Calculated properties

Q: What does r²SCAN give for the (211) surface of SiSe2 in I-43m (remark: may be polar)?
A: The surface energy σ is 0.41 J m-2.

Q: What does r²SCAN give for orthorhombic Sn2Sc8BaTe8 in Cmcm?
A: The magnetic moment is 0.00 Bohr magnetons per atom.

Task: estimate the r²SCAN result for a (010) slab of monoclinic Sn3GeO8 in P21/c.
Answer: surface energy σ 1.36 J m-2

Q: What does r²SCAN+rVV10 give for monoclinic HgAg2GeTe3Se in Cm?
A: The mean atomic volume is 29.9 Å³ per atom.

Task: estimate the r²SCAN result for the (10-10) surface of Zr4W3Re5 in R-3m.
Answer: surface energy σ 3.13 J m-2

Q: What does r²SCAN+rVV10 give for a (010) slab of monoclinic ZrHfO4 in P21/c?
A: The surface energy σ is 1.63 J m-2.

Task: estimate the HSE06 result for monoclinic V2Ni2O7 in P21/c.
Answer: computed smallest direct gap 3.69 eV

Task: estimate the the study of adsorption in HSE06 (starting from r²SCAN+rVV10's structures) result for a (001) slab of tetragonal VNbO5 in P4/n (slab: large).
Answer: DFT-HSE06 adsorption energy of atomic hydrogen -0.54 eV

Task: estimate the r²SCAN result for triclinic W5PuLa12O36 in P-1.
Answer: crystallographic density Dx 6.68 g cm⁻³ and cohesive energy of the solid 6.78 eV atom⁻¹

Q: What does the study of a defect (r²SCAN, against HSE06's band edges) give for a Cl_{i} center in rhombohedral W2Ba3O9 in R-3c?
A: The defect formation energy at mid-gap under the most favorable growth conditions is 4.82 eV.

Task: estimate the r²SCAN+rVV10 result for cubic La4Te3 in I-43d.
Answer: bulk modulus K 63 GPa

Task: estimate the PBEsol result for orthorhombic Ti5ScN4 in Fddd.
Answer: computed VBM–CBM gap 0.00 eV

Q: What does r²SCAN give for tetragonal CdMgTe2 in I-42d?
A: The modulus of rigidity is 14 GPa and the modulus of elasticity in tension is 37 GPa.

Task: estimate the r²SCAN+U result for Mg10Ni5Sc4O21 in C2/c.
Answer: magnetic moment 0.00 Bohr magnetons per atom

Task: estimate the r²SCAN result for rhombohedral Al3CuSc2 in R-3m.
Answer: mean atomic volume 17.0 Å³ per atom

Q: What does r²SCAN give for Cu6MnHfSb6F42 in R-3?
A: The magnetic moment is 0.00 Bohr magnetons per atom.